Computed values

Q: What does hybrid DFT (HSE06) give for Pb2Cd2SeSTe2 (Pm) (remark: without LO-TO splitting)?
A: The top optical phonon is 195 cm-1.

Q: What does SG4 give for silver(I) telluride (Ag2Te) (P63/mmc) (remark: without LO-TO splitting)?
A: The top optical phonon is 156 cm-1.

Q: What does DFT (r2SCAN) give for PtNiAgAl3 (P4mm) (same cell size and shape as PtNiCuAl3) (remark: without LO-TO splitting)?
A: The top optical phonon is 428 cm-1.

Task: estimate the DFT (LDA) result for stannite Cu2ZnSiTe4 (I-42m) (remark: without LO-TO splitting).
Answer: top optical phonon 353 cm-1

Task: estimate the DFT-PBEsol result for CaHfSb2 (R3m) (remark: without LO-TO splitting).
Answer: top optical phonon 194 cm-1

Task: estimate the SevenNet-0+D3(BJ) (machine-learned potential) result for CaAgSeBr (R-3m) (remark: without LO-TO splitting).
Answer: top optical phonon 215 cm-1

Q: What does PET-OMat-S (machine-learned potential) give for NbRh3 (Pm-3m) (remark: without LO-TO splitting)?
A: The top optical phonon is 205 cm-1.

Q: What does DFT (r2SCAN) give for Mg2Ge2PBi3 (C2) (under +2.25% shear between [001] and [010]) (remark: without LO-TO splitting)?
A: The top optical phonon is 348 cm-1.

Q: What does PET-OMAD-S (machine-learned potential) give for Ga2BP3 (P3m1) (remark: without LO-TO splitting)?
A: The top optical phonon is 712 cm-1.

Task: estimate the hybrid DFT (HSE06) result for yttrium orthoniobate (YNbO4) (F-43m) (remark: without LO-TO splitting).
Answer: top optical phonon 979 cm-1
As measured, YNbO4 (M fergusonite (monoclinic), C2/c) has a highest zone-centre phonon of 832 cm⁻¹ (Raman-active modes only, Raman spectroscopy).

Q: What does DFT-PBEsol give for Ba2STe (P4/mmm) (remark: without LO-TO splitting)?
A: The top optical phonon is 135 cm-1.

Task: estimate the DFT-PBEsol result for potassium dititanate (K2Ti2O5) (C2/m) (remark: without LO-TO splitting).
Answer: top optical phonon 896 cm-1

Task: estimate the DFT-PBEsol result for CaMn2Bi2 (I4/mmm) (under 0.5 GPa pressure) (remark: without LO-TO splitting).
Answer: top optical phonon 202 cm-1

Q: What does hybrid DFT (HSE06) give for BaCaN4 (C2) (biaxially strained by -2% in the (001) plane) (remark: doubtful: the k-mesh, or the interpolation on it, may be too coarse; without LO-TO splitting)?
A: The top optical phonon is 1679 cm-1.

Q: What does DFT (LDA) give for AlSnSe3 (P-31m) (remark: without LO-TO splitting)?
A: The top optical phonon is 324 cm-1.

Task: estimate the BEEF-vdW result for Cs2PbCl2At2 (I4/mmm) (remark: without LO-TO splitting).
Answer: top optical phonon 98 cm-1

Task: estimate the hybrid DFT (HSE06) result for LiCdPTe4 (I-4) (under uniaxial strain of -1.6% in the [110] direction) (remark: without LO-TO splitting).
Answer: top optical phonon 375 cm-1

Q: What does PET-OMat-S (machine-learned potential) give for Na3VH6 (R-3) (same cell size and shape as Na3CrH6) (remark: without LO-TO splitting)?
A: The top optical phonon is 1591 cm-1.

Task: estimate the MEAM (force field) result for B20 PtAl (P213) (remark: without LO-TO splitting).
Answer: top optical phonon 428 cm-1

Q: What does DFT-PBEsol give for Pt2In2B (Immm) (remark: without LO-TO splitting)?
A: The top optical phonon is 520 cm-1.

Q: What does DFT-PBEsol give for triclinic strontium magnesium molybdenum oxide (remark: without LO-TO splitting)?
A: The top optical phonon is 807 cm-1.

Q: What does DFT (r2SCAN) give for CdZnSeTe (I212121) (under 6 GPa pressure) (remark: without LO-TO splitting)?
A: The top optical phonon is 237 cm-1.

Q: What does r²SCAN+D3(BJ) give for Au2BrI (P-421m) (remark: without LO-TO splitting)?
A: The top optical phonon is 228 cm-1.

Q: What does DFT-PBEsol give for epsilon1-tricopper germanide (Pmmn) ([001] axis strained by -1.5%, remaining dimensions unchanged) (remark: without LO-TO splitting)?
A: The top optical phonon is 250 cm-1.